Calculated properties

Task: estimate the M11-L result for FeB4 (Pnnm) (-1.5% biaxial strain in the (001) plane).
Answer: density of states within about 0.2 eV of the Fermi energy 0.303 states/eV per atom